Computed values

La5NiTe2 (010) (Pbam, No. 55), slab thickness = 6.3 Å | PBEsol | surface formation energy 0.81 J/m2
WTiO4 (100) (P21212, No. 18), slab thickness = 9.3 Å | r²SCAN | surface formation energy 1.24 J/m2
SrAu6Si (R-3m), (11-20) surface, 10.1 Å film | r²SCAN+SOC | surface formation energy 0.97 J/m2
Nb3SiN (110) (Cmcm, No. 63), slab thickness = 6.3 Å | r²SCAN+rVV10+SOC (remark: doubtful: it includes the strain energy of another functional's geometry) | surface formation energy 2.70 J/m2
RuPt2 (001) (I4/mmm, No. 139), slab thickness = 5.8 Å | PBEsol | surface formation energy 2.01 J/m2
Sc3Zr (110) (P4/mmm, No. 123), slab thickness = 6.8 Å | PET-OMat-S (machine-learned potential) | surface formation energy 1.08 J/m2
LaIr2Al2 (100) (P4/nmm, No. 129), slab thickness = 12.8 Å | PET-OMat-S (machine-learned potential) | surface formation energy 1.39 J/m2
Y2Ga3Al3 (R-3m), (10-11) surface, 10.4 Å film | r²SCAN+rVV10 (remark: doubtful: it includes the strain energy of another functional's geometry) | surface formation energy 1.20 J/m2
Sr2OTe (110) (Cmcm, No. 63), slab thickness = 12.2 Å | r²SCAN | surface formation energy 0.69 J/m2
Hf2GeN (11-20) (P63/mmc, No. 194), slab thickness = 4.8 Å | PET-MAD-S 1.6 (machine-learned potential) | surface formation energy 1.95 J/m2
In3P2As (100) (Pmn21, No. 31), slab thickness = 4.2 Å | MACE-MPA-0 (machine-learned potential) | surface formation energy 0.45 J/m2
Rb2VF2Cl4 (110) (C2/m, No. 12), slab thickness = 22.4 Å | r²SCAN+D3(BJ)-ATM | surface formation energy 0.15 J/m2